DFT results

## clean amorphous HfO2, reaction HfCl4 → HfCl3* + Cl*, 1.19 nm² cell, gas at 10 Pa
transition-state theory on HSE06-D3(BJ)//r2SCAN+rVV10 results
remark: r2SCAN+rVV10 missed its lab check on sticking probabilities; an unconfirmed saddle; one patch of a glass that a learned potential made; other bonds change too; the adsorbed molecule has a nearly broken bond; with estimated vibrations
Arrhenius activation energy of the reaction from the adsorbed state at 250 °C: 0.09 eV
common logarithm of the forward reaction rate coefficient (per second, from the adsorbed state) at 250 °C: 12.4
log₁₀ of the forward reaction rate per surface site (s⁻¹) at 250 °C, back reaction ignored: 4.1

## reaction Ir(acac)2* + O* → Ir(acac)* + CH3C(O)2CHC(CH3)O* on Ir(211), acac: acetylacetonate
optB88-vdW//rev-vdW-DF2 results
remark: this method puts whole depositions too far uphill
reaction energy relative to isolated adsorbed species, without coadsorbate interactions: 0.79 eV

## clean 2×1-reconstructed Si(001) surface containing rebonded SB steps, reaction Si2H6(g) → Si2H5* + H* (dissociative adsorption) at two neighbouring rebonded atoms at a step's foot (bare Si and bare Si), 4.73 nm² cell
transition-state theory on RPBE//r2SCAN+rVV10 results
remark: r2SCAN+rVV10 missed its lab check on barriers; the steps were kept buckled, though a level form with spins is lower in some methods
base-10 logarithm of the per-site rate (s⁻¹, per free site) of barrier crossing from the gas at 1 Torr and 400 °C: -0.6
base-10 logarithm of the per-site rate (s⁻¹, per free site) of barrier crossing from the gas at 1 Torr and 600 °C: 0.0
base-10 logarithm of the per-site rate (s⁻¹, per free site) of barrier crossing from the gas at 1 Torr and 800 °C: 0.3
base-10 logarithm of the per-site rate (s⁻¹, per free site) of barrier crossing from the gas at 1 Torr and 1000 °C: 0.6

## gas-phase reaction GeCl4 + HF → GeFCl3 + HCl
ωB97M-V//PBE0-D3(BJ) results
enthalpy of reaction at 298 K: 4.4 kJ/mol
Gibbs free energy of reaction at 298 K and 1 bar: 0.0 kJ/mol
Gibbs free energy of reaction at 500 K and 1 bar: -3 kJ/mol
Gibbs free energy of reaction at 700 K and 1 bar: -5 kJ/mol

## the gas-phase dissociation GaEt3 → GaEt2 + C2H5
CCSD(T)//ωB97X-D3(BJ) results
remark: not checked against measurements
bond dissociation energy at 0 K: 3.06 eV

## neutral Cl atom interacting with a neutral Zn atom in vacuum, lowest electronic state found, relative to the separate atoms
scalar-relativistic Hartree-Fock results
remark: not checked against measurements
E_int at R = 1.1 Å: 47.34 eV
E_int at R = 1.2 Å: 30.80 eV
E_int at R = 1.3 Å: 19.52 eV
E_int at R = 1.4 Å: 11.84 eV
E_int at R = 1.5 Å: 6.665 eV
E_int at R = 1.6 Å: 3.235 eV

## niobium disilicide (NbSi2) (space group P6_422), (10-11) facet, outer planes as cut: NbSi/Nb/NbSi/Si at depths of 0.0/0.6/1.2/1.7 Å
RPBE//rev-vdW-DF2 results
remark: not checked against measurements
work function: 3.72 eV
experiment: NbSi2 (P6222): work function = 4.18 eV (298 K)

## aluminium arsenide (AlAs), Sn atom occupying an Al lattice site (Sn_Al), charge +1, no free-carrier scattering, 1e20 defects/cm³
PBEsol (partly with r2SCAN force constants) + T-matrix and Boltzmann transport results
remark: the same calculation in r2SCAN missed its lab check on dopants that give free carriers; the defect's scattering is probably a little low
κph at 300 K for a 20 nm phonon-boundary scattering length: 6.51 W/(m K)
κph at 300 K for a 100 nm phonon-boundary scattering length: 13.3 W/(m K)
κph at 300 K for a 1000 nm phonon-boundary scattering length: 22.7 W/(m K)

## polar Pca2₁ ZrO2 containing Gd on 6.25% of cation sites together with compensating O-site vacancies on 1.56% of O sites, (111) film at +2% biaxial strain, one quasi-random Zr30Gd2O63 cell, uniform polarization reversal with oxygen crossing the cation planes, through Pbcm
HSE06 on r2SCAN+rVV10 geometries results
remark: not checked against measurements
polarization reversal barrier: 183.6 meV per formula unit

## bare cubic TaN(100), distorted, reaction BuPO3H2 → O2P(OH)Bu* + H* (by O-H scission, on the surface's metal atoms; BuPO3H2 = butylphosphonic acid), 1.54 nm² cell
optB88-vdW//r2SCAN+rVV10 results
remark: not checked against measurements; a structure isn't fully relaxed; its electronic state is in doubt; the ideal slab's distortion is peculiar to this cell
reaction energy to the adsorbed products, relative to the separated reactants: -4.37 eV

## gaseous [W(OMe)5]2
ωB97M-V//PBE0-D3(BJ) results
remark: a ground state's spin is unsure
ground-state multiplicity: 3

## amorphous InGaZnO4 cooled from the melt at 270 K/ps, In atom (bonded to 5 O at 2.05 to 2.27 Å), defect-free, quenched sample 7
LAK on r2SCAN geometries results
remark: such values missed their lab check, which had only other elements; a learned potential made the glass
QCC C_Q for In-115: -190 MHz

## pseudomorphic Au film on Pt(111), 2 monolayers
r2SCAN+rVV10 results
remark: the slab's magnetism may be an artefact
work function: 5.39 eV
minimum interatomic distance between the first monolayer and substrate Pt: 2.88 angstrom
Bader charge per atom in the first layer: 0.04 e
abs(ms) per atom in the topmost layer, Hirshfeld partitioning: 0.00 Bohr magnetons
d-band center (εd) of the topmost layer relative to EF: -3.78 eV

## Ru(CH2C(CH)CH2)(C6H6)* → Ru(C6H6)* + CH2C(CH)CH2* on Ru(0001)
harmonic transition-state theory on rev-vdW-DF2 results
remark: this method missed its lab check on barriers
log10 of the forward rate constant in s⁻¹ at 200 °C: 9.6
log10 of the forward rate constant in s⁻¹ at 300 °C: 10.2
log10 of the forward rate constant in s⁻¹ at 400 °C: 10.6
log10(k_rev/s⁻¹) at 300 °C, per site at unit coverages: 9.6

## hydroxylated α-Al2O3(0001), with 15.3 bridging OH per nm², band of the antisymmetric deformation of CH3 bonded to N (mixed with the antisymmetric deformation of CH3 bonded to Si; 4 modes per cell) at the reacting site after the step O-H* + SiMe2(NMe2)2 → O-SiMe2(NMe2)* + HNMe2, 1.4 nm² cell
r2SCAN+rVV10 results
remark: such values missed their lab check in r2SCAN+rVV10; the product may have lower forms
harmonic wavenumber of the lowest mode in the band: 1473 cm⁻¹
harmonic vibrational frequency of the band's highest mode: 1509 cm⁻¹
harmonic IR band position for out-of-plane polarization: 1500 cm⁻¹
harmonic frequency for in-plane polarization: 1489 cm⁻¹

## 4H-SiC (space group P63mc), Au on Si's site, on the 2b site with 4 C neighbours at a mean 1.89 Å
DD-RSH-CAM results
remark: spin-orbit coupling matters here, and is left out; less sure for a partly filled d or f shell; a charge may not be stable
(2+/+) double donor level above the valence band: 0.18 eV
(2+/+) double donor level below the conduction band: 3.16 eV